Simulation summary

CsLiCdTe2 (space group I-4m2) | DFT (PBEsol) | orientationally averaged refractive index in the long-wavelength limit: 2.485
RbYO2 (space group P6_3/mmc) | DFT (PBEsol) | orientationally averaged refractive index in the long-wavelength limit: 1.946 | birefringence Δn (n_e − n_o): -0.094
SiO2 (space group C2221), +4.5% uniaxial strain along [001] | r2SCAN+D3(BJ) | orientationally averaged refractive index in the long-wavelength limit: 1.458; vs experimental value: unstrained SiO2 (quartz, P3121): refractive index 1.5442 (at 589 nm, 293 K)
BaB2SiO6 (space group R-3) | DFT (PBEsol) | orientationally averaged refractive index in the long-wavelength limit: 1.791 | birefringence Δn (n_e − n_o): -0.075
Ca2BN2Cl (space group R-3m) | DFT (PBEsol) | orientationally averaged refractive index in the long-wavelength limit: 1.901 | birefringence Δn (n_e − n_o): 0.103
Ba3Sc2WO9 (space group P-3m1) | DFT (PBEsol) | orientationally averaged refractive index in the long-wavelength limit: 2.246 | birefringence Δn (n_e − n_o): -0.014
MgAl2B2O7 (space group R32) | DFT (PBEsol) | orientationally averaged refractive index in the long-wavelength limit: 1.591 | birefringence Δn (n_e − n_o): -0.081
K5AuO2Te (space group P4/mmm) | DFT (PBEsol) | orientationally averaged refractive index in the long-wavelength limit: 1.845
AlGeO3 (space group P-31m) | DFT (PBEsol) | orientationally averaged refractive index in the long-wavelength limit: 1.886 | birefringence Δn (n_e − n_o): 0.101
KPbSeI (space group R3m) | DFT (PBEsol) | orientationally averaged refractive index in the long-wavelength limit: 2.462
half-Heusler HfCoBi | DFT (PBEsol) | orientationally averaged refractive index in the long-wavelength limit: 4.445 | birefringence Δn (n_e − n_o): 0.000
LiSr2AuO4 (space group P4/mmm) | DFT (PBEsol) | orientationally averaged refractive index in the long-wavelength limit: 2.104
MgSiO3 (space group R32) | DFT (PBEsol) | orientationally averaged refractive index in the long-wavelength limit: 1.806 | birefringence Δn (n_e − n_o): 0.010; vs experimental value: MgSiO3 (enstatite, Pbca): size of the birefringence 0.01 (at 589 nm); MgSiO3 (phase not stated): refractive index 1.65 (at 589 nm)
Ga5Al3P8 (space group R3m) | DFT (PBEsol) | orientationally averaged refractive index in the long-wavelength limit: 3.117
Al6P5As (space group P-4m2) | DFT (PBEsol) | orientationally averaged refractive index in the long-wavelength limit: 2.922
Ag3TaS3Te (space group R3m) | DFT (PBEsol) | orientationally averaged refractive index in the long-wavelength limit: 2.395 | birefringence Δn (n_e − n_o): -0.063
MgSc2O4 (space group R3m) | DFT (PBEsol) | orientationally averaged refractive index in the long-wavelength limit: 2.019 | birefringence Δn (n_e − n_o): -0.087
GaB4P4Sb (space group I-4) | DFT (PBEsol) | orientationally averaged refractive index in the long-wavelength limit: 3.341
YInN2 (space group I4_1/amd) | DFT (PBEsol) | orientationally averaged refractive index in the long-wavelength limit: 3.062
SrCa2Se3 (space group P-3m1) | DFT (PBEsol) | orientationally averaged refractive index in the long-wavelength limit: 2.390 | birefringence Δn (n_e − n_o): 0.004
LuScCu2O2Te2 (space group P4mm) | DFT (PBEsol) (remark: doubtful) | orientationally averaged refractive index in the long-wavelength limit: 3.415
Mg6ZnO7 (space group R-3m) | DFT (PBEsol) | orientationally averaged refractive index in the long-wavelength limit: 1.843 | birefringence Δn (n_e − n_o): -0.013
Al4PAs3 (space group I-42m) | DFT (PBEsol) | orientationally averaged refractive index in the long-wavelength limit: 3.037
AgZn2GaS4 (space group I-42m) | DFT (PBEsol) | orientationally averaged refractive index in the long-wavelength limit: 2.595
RbLaO2 (space group R3m) | DFT (PBEsol) | orientationally averaged refractive index in the long-wavelength limit: 1.965 | birefringence Δn (n_e − n_o): -0.139
AgAlGeSe4 (space group I-4) | DFT (PBEsol) | orientationally averaged refractive index in the long-wavelength limit: 2.972
LuBiO2S (space group P3m1) | DFT (PBEsol) | orientationally averaged refractive index in the long-wavelength limit: 2.758 | birefringence Δn (n_e − n_o): 0.001
MgHgZn2S4 (space group I-42m) | DFT (PBEsol) | orientationally averaged refractive index in the long-wavelength limit: 2.494
NaLiMgTe2 (space group P3m1) | DFT (PBEsol) | orientationally averaged refractive index in the long-wavelength limit: 2.346
SrPbF4 (space group R-3m) | DFT (PBEsol) | orientationally averaged refractive index in the long-wavelength limit: 1.684 | birefringence Δn (n_e − n_o): -0.016
ZnSe (space group P4_2/mnm) | DFT (r2SCAN) | orientationally averaged refractive index in the long-wavelength limit: 2.455 | birefringence Δn (n_e − n_o): 0.008; vs experimental value: ZnSe (F-43m): refractive index 2.4 (mean value)
MgAg2SiS4 (space group I-42m) | DFT (PBEsol) | orientationally averaged refractive index in the long-wavelength limit: 2.470